First-principles data

Within PET-OMat-S (machine-learned potential), TaTi3Ge2Si6 [C2] is found to have a K<sub>0</sub> of 141 GPa.
La<sub>2</sub>Ni<sub>4</sub>Zn<sub>3</sub>Ge<sub>3</sub> [#191] was studied in PET-OMat-S (machine-learned potential), where its K<sub>0</sub> equals 95 GPa.
Sc<sub>2</sub>AlGaO<sub>6</sub> [#8] was studied in SevenNet-l3i5 (machine-learned potential), where its K<sub>0</sub> equals 149 GPa.
NaLiNb2O6 [R3] was studied in PET-OMat-S (machine-learned potential), where its K<sub>0</sub> equals 74 GPa.
Within SevenNet-0 (machine-learned potential), Ga3Al2AsSb4 [Cm] is found to have a K<sub>0</sub> of 46 GPa.
Ga<sub>5</sub>AsSb<sub>4</sub> [#8] was studied in DFT-PBEsol, where its K<sub>0</sub> equals 54 GPa.
Within GFN1-xTB (tight binding), zinc-blende copper(I) bromide is found to have a K<sub>0</sub> of 51 GPa. Measurements on CuBr (F-43m) find a bulk modulus of 38.7 GPa.
Within WC, SrBiSbO6 [P312] is found to have a K<sub>0</sub> of 89 GPa.
Within MACE-MPA-0+D3(BJ) (machine-learned potential), Ga<sub>2</sub>Al<sub>2</sub>GeO<sub>8</sub> [#12] is found to have a K<sub>0</sub> of 154 GPa.
Ru<sub>2</sub>GeSi [#4] was studied in PET-OMAD-S (machine-learned potential), where its K<sub>0</sub> equals 185 GPa.
galena (lead sulfide) was studied in DFT-PBEsol, where its K<sub>0</sub> equals 60 GPa. Experiment gives it a bulk modulus of 52.8 GPa.
InGa<sub>3</sub>N<sub>2</sub>As<sub>2</sub> [#6] was studied in SevenNet-l3i5 (machine-learned potential), where its K<sub>0</sub> equals 71 GPa.
Within MACE-MPA-0 (machine-learned potential), Na<sub>2</sub>TaNbO<sub>6</sub> [#99] is found to have a K<sub>0</sub> of 134 GPa.
Cu2ScInW4O16 [C2] was studied in PET-OMAD-S (machine-learned potential), where its K<sub>0</sub> equals 134 GPa.
Within GFN1-xTB (tight binding), Ga<sub>6</sub>BiPO<sub>14</sub> [#160] is found to have a K<sub>0</sub> of 90 GPa.
Within MACE-MPA-0 (machine-learned potential), Sc3In2Ga3 [P-6m2] is found to have a K<sub>0</sub> of 58 GPa.
Ga<sub>10</sub>AlSbP<sub>12</sub> [#1] was studied in PET-OMAD-S (machine-learned potential), where its K<sub>0</sub> equals 73 GPa.
MgCdZnO<sub>3</sub> [#156] was studied in DFT-PBE, where its K<sub>0</sub> equals 146 GPa.
AlGa2B3N6 [Cm] was studied in PET-OMat-S (machine-learned potential), where its K<sub>0</sub> equals 231 GPa.
CdZnO<sub>2</sub> [#65] was studied in DFT-r2SCAN, where its K<sub>0</sub> equals 116 GPa.
Within SevenNet-l3i5 (machine-learned potential), NaLiTaNbO6 [C2] is found to have a K<sub>0</sub> of 65 GPa.
ScAlO3 [C2/m] was studied in SevenNet-l3i5 (machine-learned potential), where its K<sub>0</sub> equals 154 GPa. When ScAlO3 (GdFeO3-type perovskite, Pnma) is measured, the bulk modulus is 218 GPa (isothermal, from high-pressure compression).
Within PET-OMat-S (machine-learned potential), TiNiSi<sub>4</sub> [#166] is found to have a K<sub>0</sub> of 121 GPa.
InGaS<sub>3</sub> [#161] was studied in PET-OMAD-S (machine-learned potential), where its K<sub>0</sub> equals 79 GPa.